| crystal | space group | case | method | remark | result |
|---|---|---|---|---|---|
| gas-phase ion-pair formation e⁻ + 2-C5F8 → CF3CFCCCF3⁺ + F⁻ + e⁻ | - | parent molecule: octafluoro-2-pentyne | r²SCAN-D4//ωB97X-D3(BJ) | not checked against measurements | thermodynamic threshold (T = 0 K) 10.20 eV |
| OH-terminated amorphous HfO2 (6.7 OH nm⁻²) | - | reaction O-H* + Hf(NMe2)4 → O-Hf(NMe2)3* + HNMe2 (Hf(NMe2)4 = tetrakis(dimethylamido)hafnium) at a full inhibitor layer of pyrrole (bound by pyrrole + OH* → C4H4N* + H2O; 3.3 per nm²), 1.19 nm² periodic slab model | r²SCAN+rVV10 | not checked against measurements; one patch of a glass that a learned potential made | reaction energy from the separated reactants to the adsorbed products -0.40 eV; reaction energy to the fully separated products, referenced to the separated reactants -0.94 eV |
| amorphous 3:2:1 indium-gallium-zinc oxide | - | Zn atom (bonded to 4 O at 1.91 to 2.12 Å), defect-free, melt-quenched sample 1 | HSE06 on r²SCAN geometries | such values missed their lab check; a learned potential made the glass | nuclear quadrupole coupling constant C_Q of ⁶⁷Zn 17.4 MHz |
| bare molybdenum(110) | - | reaction Mo(PhEt)2 → C16H19Mo* + H* (by C-H scission; Mo(PhEt)2 = bis(ethylbenzene)molybdenum) at a full inhibitor layer of acetic acid (bound by AcOH → C2H3O* + O* + ½ H2; 3.9 per nm²), surface cell area 1.54 nm², p = 10 Pa | transition-state theory on optB88-vdW//r²SCAN+rVV10 | not checked against measurements; assumes that the H is carried off; its electronic state is in doubt; with estimated vibrations | lg(r_net / s⁻¹) per site, competing pathways excluded, T = 150 °C -17.1; lg(r_net / s⁻¹) per site, competing pathways excluded, T = 250 °C -12.8; lg(r_net / s⁻¹) per site, competing pathways excluded, T = 350 °C -11.0 |
| gas-phase dissociative electron attachment e⁻ + SiMe3(OEt) → SiMe3⁻ + OEt | - | - | B2GP-PLYP-D3(BJ)//ωB97X-D3(BJ) | not checked against measurements; a structure keeps a stray imaginary mode | thermodynamic threshold (T = 0 K) 4.25 eV |
| amorphous 1:1:4 indium-gallium-zinc oxide | - | In atom (bonded to 6 O; 3.50 Å from the defect) at an O vacancy (charge +2; the missing O was bonded to 1 In, 1 Ga and 1 Zn; nearest metals In at 2.3 Å, Zn at 2.5 Å, Ga at 2.7 Å, In at 3.4 Å and In at 3.5 Å) | r²SCAN | not checked against measurements; a learned potential made the glass; without the cell's charged background, about 0.2 eV higher per unit of positive charge; with the core hole its sign may differ | initial-state In 1s binding energy relative to the average for indium in the defect-free film -0.30 eV; In 1s binding energy shift without final-state effects, relative to the same atom in the absence of the defect -0.19 eV |
| diamond cubic Si | Fd-3m | Au on Si's site next to C on Si's site, net spin 0 μB at charge +1 and 1 μB at charge 0 | DD-r²SCAN | such barriers missed their lab check, and real ones can be far lower | non-radiative electron-capture barrier by Marcus theory, starting from charge state +1 1.79 eV; classical thermal barrier for hole capture from the 1D configuration-coordinate model, starting charge state 0 0.08 eV; Marcus activation energy for hole capture by the defect in charge state 0 0.06 eV |
| gas-phase reaction CBr → C + Br | - | - | CCSD(T)//PBE0-D3(BJ) | - | bond dissociation energy at 298 K (as an enthalpy) 323.4 kJ mol⁻¹ |
| gas-phase reaction cyclo[C(CCH2)CHCHCHCH] → cyclo[C(CCH)CHCHCHCH] + H | - | - | RPBE//PBE0-D3(BJ) | - | enthalpy of reaction at 298 K 330.0 kJ mol⁻¹ |
| adsorbate-free Ru(0001) | - | reaction MoOCl4 → MoOCl3* + Cl* (dissociative adsorption), 1.01 nm² simulation cell | r²SCAN+rVV10 | not checked against measurements; other bonds change too | ΔE_rxn from the separated reactants to the product -5.66 eV |
| the transition state of the gas-phase ligand exchange Cu(iPr-amd) + AlCl3 → CuCl + Al(iPr-amd)Cl2 | - | singlet path, step 2 of 2; iPr-amd: N,N'-diisopropylacetamidinate | ωB97X-D3(BJ) | - | imaginary frequency ν‡ (absolute value) 76 cm^-1; Cu–Cl distance for the extra bond between the two reactants 2.28 Å; MBO(Cu–Cl) for the additional bond between reactants 1 and 2 0.52; sum of Hirshfeld charges on the atoms of the first reactant 0.33 e |
| ferroelectric LiNbO3 | - | point defect Y(Nb), under the most favourable growth conditions for the dopant, Δμ_Y = -8.67 eV and Δμ_Nb = -7.72 eV relative to the elemental phases | r²SCAN with HSE06 band edges | not checked against measurements | formation energy at the VBM for charge state +4 -0.29 eV; formation energy at the VBM for charge state +3 1.15 eV; formation energy at the VBM for charge state +2 1.85 eV; formation energy at the VBM for charge state +1 3.39 eV; formation energy at the VBM for charge state 0 4.96 eV; formation energy at the VBM for charge state -2 7.09 eV |
| layered hexagonal (held flat) GaN with Zn on 12.5% of the cation sites and Zr on 12.5% of the cation sites | - | stress-free, one quasi-random Ga36Zn6Zr6N48 cell | DFT-LDA | not checked against measurements | cell length a 3.342 Å; lattice constant c 4.679 Å |
| acetic acid adsorbed on Si0.5Ge0.5(100)-(2×1), with one H on each dimer atom | - | molecularly adsorbed at 0.82 per nm² | rev-vdW-DF2//r²SCAN+rVV10 | not checked against measurements; one random arrangement of the alloy; at best metastable, as a reacted form is lower in r2SCAN+rVV10 | energy of adsorption, negative when adsorption is favorable -0.32 eV |
| reaction of MoOCl3 with SiH4 to form MoO(SiH3)Cl2 and HCl in the gas phase | - | - | r²SCAN-D4//ωB97X-D3(BJ) | not checked against measurements | ΔH_rxn at 298 K 70.6 kJ mol⁻¹ |
| N_S/V_S complex (vacancy on the opposite side of the layer) in free-standing monolayer 2H-MoS2 | - | - | rev-vdW-DF2 | - | ground-state charge for electron chemical potential at midgap 0.00 e |
| dissociative attachment process e + MoS3 → S⁻ + MoS2 in the gas phase | - | - | r²SCAN-D4//ωB97X-D3(BJ) | not checked against measurements | thermodynamic threshold (T = 0 K) 2.25 eV |
| amorphous 3:1:2 indium-gallium-zinc oxide | - | O atom (bonded to 4 In; 3.37 Å from the defect) at an O vacancy holding one H (charge +1; as H on metal; the missing O was bonded to 3 In; nearest metals In at 2.0 Å, In at 2.0 Å, In at 2.2 Å, Ga at 3.5 Å and Zn at 3.7 Å) | LAK on r²SCAN geometries | such values missed their lab check; a learned potential made the glass | ¹⁷O quadrupole coupling constant (C_Q) 3.33 MHz |
| gas-phase abstraction from TiCl4 by CH3 to form TiCl3 and CH3Cl | - | - | CCSD(T)//ωB97X-D3(BJ) | the same calculation in ωB97M-V missed its lab check on activation energies; its basis overbinds saddles with such heavy atoms, so the barrier is probably too low | Δ‡H at 298 K (doublet PES, referenced to separated reactants) 45.7 kJ mol⁻¹ |
| 2H-phase MoTe2 (P63/mmc) with 4.17% Re-for-Mo substitution (dopant concentration 5.4×10²⁰ cm⁻³) | - | bulk layered crystal, periodic array of neutral dopants, at the undoped r2SCAN+rVV10 lattice, site symmetry mm2, no spin-orbit coupling | r²SCAN on r²SCAN+rVV10 geometries | not checked against measurements; another form is close in energy, and other methods may prefer it | scattering potential of the dopant for conduction electrons (product of cell volume and r.m.s. matrix element, wave vector change 0.59 Å⁻¹, 0.02 eV from the band edge) 45 eV Å³ |
| unsaturated bond on a Ga atom bonded to three N atoms, close to the interface of SiO2 on the polar faces of GaN | - | 0.7 Å into the GaN from interface 1, the Ga face, (0001), of GaN against SiO2, total charge +1, reaction: Ga-H + H on an anion → bare Ga + H2 | HISS | one path at one site in one model; not checked against measurements | Ea,fwd 0.50 eV; reverse activation energy 0.21 eV; total-energy change from initial to final state 0.29 eV |
| gaseous Ta(NtBu)H⁻ | - | doublet, anion of: (tert-butylimido)hydridotantalum | ωB97M-V//ωB97X-D3(BJ) | - | electronic energy of the quartet relative to the doublet 0.40 eV |
| a-InGaZnO4 model prepared by cooling at 270 K/ps | - | O atom (bonded to 3 Ga; 3.72 Å from the defect) at interstitial H (charge -1; as a hydroxyl; nearest metals Ga at 2.3 Å, Ga at 2.6 Å, In at 2.9 Å, Ga at 2.9 Å and Zn at 3.0 Å) | r²SCAN | such values missed their lab check; a learned potential made the glass; metals trap two of the electrons, and in HSE06 such forms are almost never as stable as charge +1; includes a lasting rearrangement of the glass | ¹⁷O quadrupole coupling constant (C_Q) 4.57 MHz; asymmetry parameter η of the electric field gradient tensor 0.45 |
| barium-doped tetragonal ZrO2 (space group P42/nmc) with Ba on 3.12% of its cation sites and compensating vacancies on 1.56% of its O sites | - | polar-phase (111) in-plane lattice, ε∥ = +1%, this phase in its lowest-energy epitaxial orientation, single quasirandom Zr31BaO63 supercell | r²SCAN+rVV10 | the tetragonal cell is distorted, and is tetragonal only on average | volume per cation 34.28 Å^3; half the trace of the in-plane stress tensor (tensile positive) 1.5 GPa |
| amorphous phase of Si3N4 | - | reaction Si-N + HF → Si-F + H-N of one molecule with one Si-N bond, for one 1.66 Å Si–N bond chosen for its low-energy transition state, attacked Si coordinated by 4 N, leaving N by 3 Si, Si–N–Si angles 113° and 121° to that bond | r²SCAN+rVV10 | a learned potential made the glass; the attacked bond doesn't fully break | calculated Eg (Γ point, TS) 3.57 eV; calculated Γ-point electronic gap of the cell in the reaction's final state 3.55 eV |
| clean (111) surface of rhodium | - | Mg atom (bonded to 6 C, and to 3 Rh of the surface) of intact adsorbed MgCp2, at a coverage of 1.01/nm² | PBEsol ΔSCF on r²SCAN+rVV10 geometries | not checked against measurements; partly dissociated, with a bond stretched by over 18%; at best metastable, as a reacted form is lower | core-level Mg 2p3/2 binding-energy shift (relative to Mg bonded to 10 C in gaseous MgCp2, after adding the adsorbate-free surface's work function) -1.44 eV |
| single Cd atom on free-standing graphene with a six-atom vacancy (one ring removed) whose 6 edge atoms are substituted by N | - | - | RPBE on r²SCAN+rVV10 geometries | the same calculation in r2SCAN+rVV10 missed its lab check | E_bind at the most favourable binding site, free-atom reference, positive when bound 0.90 eV; most favorable site energy, adatom on the perfect sheet as reference -1.02 eV |
| methyl-functionalized amorphous SiO2 (model of SiOCH) with 2.8 Si-CH3/nm² and 1.4 OH/nm² | - | reaction OH* + MeSH → SMe* + H2O (MeSH = methanethiol), 1.45 nm² periodic slab model | optB88-vdW//r²SCAN+rVV10 | r2SCAN+rVV10 missed its lab check on barriers; one patch of a glass that a learned potential made; the slab may have a lower form | activation barrier from the adsorbed state 1.66 eV; transition-state level, with the zero of energy at the separated reactants 1.00 eV |
| oxidation by aqueous H2O2 of the Ge–H bond in SiGe modeled as a Ge(SiH3)2(OH)–H cluster | - | single-step oxidation in 1 M etchant, 3 extra water molecules treated explicitly | PBE0-D3(BJ)/SMD//B3LYP-D4 | this method missed its lab check; B3LYP-D4 and ωB97M-V disagree, so the saddle may be misplaced; ωB97M-V's barriers for Ge and SiGe are far above those from measured etch rates | Δ‡G at 25 °C (greatest increase from the reactants or any preceding local minimum) 119.6 kJ mol⁻¹; decadic logarithm of the Eyring–Polanyi rate per bond in s⁻¹ at 25 °C with etchant at 1 mol dm⁻³ -8.2 |
| polar orthorhombic (Pca21) Hf0.5Zr0.5O2 with Ga on 12.5% of the cation sites and Ta on 12.5% of the cation sites | - | stress-free, one quasi-random Hf12Zr12Ga4Ta4O64 cell, uniform polarization reversal through the tetragonal structure | DFT-LDA | the same calculation in r2SCAN+rVV10 missed its lab check; the tetragonal structure is distorted; real films switch at far lower fields | Ec,int from the path's maximum slope, forward direction 7.8 MV/cm; intrinsic coercive field for backward switching, from the steepest slope of the energy path 12.9 MV/cm |
| gas-phase dissociation SnMe(NH2) → SnMe + NH2 | - | - | ωB97M-V//ωB97X-D3(BJ) | not checked against measurements | bond dissociation energy (BDE) at 0 K 3.23 eV |
| 4-atom Cu cluster on bare hexagonal La2O3(0001) | - | most stable flat-lying geometry | r²SCAN+rVV10 | - | minimum Cu-Cu interatomic distance in the cluster 2.27 Å; nearest-neighbor distance to a surface O atom 1.93 Å; overall charge state of the cluster from Bader charge analysis -0.02 e; net spin magnetization of the cluster by Hirshfeld partitioning 0.0 μB; adhesion energy from a single-point free-cluster reference at the supported geometry (positive if bound) 3.67 eV |